Computed values

We ran transition-state theory on RPBE with PBEsol's prefactor on an isolated Zn adatom at the B-type step (triangular microfacet) on Pd(111) (remark: the same calculation in r2SCAN+rVV10 missed its lab check on barriers; the slab's magnetism may be an artefact; only a scale, as the barrier is under 3 kT) and found that its terrace hopping rate per path at 250 °C is 2e+11 s⁻¹ and its terrace hopping rate per path at 400 °C is 3.4e+11 s⁻¹.
When a single Au adatom at a B step (with a triangular microfacet) of Ag(111) is calculated with transition-state theory on RPBE with r2SCAN+rVV10's prefactor (remark: the same calculation in r2SCAN+rVV10 missed its lab check on barriers), the terrace hopping rate per path at 25 °C is 5.6e+10 s⁻¹.
We ran transition-state theory on RPBE with PBEsol's prefactor on a single Hf adatom at a close-packed step of Nb(110) (remark: the same calculation in r2SCAN+rVV10 missed its lab check on barriers; the slab's magnetism may be an artefact) and found that its terrace hopping rate per path at 25 °C is 3e+08 s⁻¹, its terrace hopping rate per path at 100 °C is 1.5e+09 s⁻¹, its terrace hopping rate per path at 250 °C is 9.8e+09 s⁻¹ and its terrace hopping rate per path at 400 °C is 2.7e+10 s⁻¹.
When a lone Mn adatom at a square-microfaceted A step on Ru(0001) is calculated with transition-state theory on RPBE with PBEsol's prefactor (remark: the same calculation in r2SCAN+rVV10 missed its lab check on barriers; only a scale, as the barrier is under 3 kT), the terrace hopping rate per path at 400 °C is 2.2e+11 s⁻¹.
When a lone Au adatom at a square-microfaceted A step on Rh(111) is calculated with transition-state theory on RPBE with PBEsol's prefactor (remark: the same calculation in r2SCAN+rVV10 missed its lab check on barriers), the terrace hopping rate per path at 25 °C is 1.9e+10 s⁻¹ and the terrace hopping rate per path at 100 °C is 4.3e+10 s⁻¹.
We ran transition-state theory on r2SCAN+rVV10 on a single Pt adatom at a B step (with a triangular microfacet) of Au(111) (remark: this method missed its lab check on barriers; the adatom is metastable, as it's lower once it enters or rearranges the surface) and found that its terrace hopping rate per path at 25 °C is 1.4e+10 s⁻¹ and its terrace hopping rate per path at 100 °C is 3.7e+10 s⁻¹.